Computed values

When a short-circuited Mo(110)/wurtzite Al0.67Sc0.33N(0001)/Mo(110) capacitor (8 cation planes thick, ordered alloy with zigzag chains of the rarer cation, bcc Mo strained to fit the film, abrupt single-domain model, with 1/3 N removed and 1/3 O added for each outermost cation at its top interface, polarized away from the top interface) is calculated with r2SCAN+rVV10 (remark: not checked against measurements), the zero-field surface-normal polarization of the local structure at mid-thickness (layered hexagonal P6₃/mmc phase taken as P = 0) is 109.0 μC/cm2, the electric flux density D at mid-thickness of the film is 110.0 μC/cm2, the out-of-plane strain ε33 at the film's midplane (reference: bulk at the same in-plane lattice) is 0.3 % and the average out-of-plane polar off-centering of cations relative to anions in the bulk is 0.50 angstrom.